Computed values

intact Al-O bond near the Al<sub>2</sub>O<sub>3</sub>/4H-SiC interface on the (0001) face, 1.3 Å into the amorphous Al2O3 from interface 1, the Si face, (0001), of 4H-SiC against Al2O3, total charge 0, reaction: among the atoms of Al-O + HF, a step that breaks O-H and forms O-H; HSE06 hybrid DFT (remark: one path at one site in one model; not checked against measurements); energy of the reaction-path starting point relative to the neutral site and HF at infinite separation: -0.66 eV; formation energy of the final state from the neutral site and gas-phase HF: -0.27 eV
O vacancy close to the interface of polar 4H-SiC surfaces with nitrided SiO<sub>2</sub>, 5.6 Å into the amorphous SiO2 from interface 1, the Si face, (0001), of 4H-SiC against nitrided SiO2, total charge 0, reaction: Si-Si + HF → Si-F + H-Si; HISS (remark: one path at one site in one model; an end point may not be fully relaxed; may include a change elsewhere in the stack; not checked against measurements); energy of the reaction-path starting point relative to the neutral site and HF at infinite separation: -0.23 eV; formation energy of the final state from the neutral site and gas-phase HF: -3.02 eV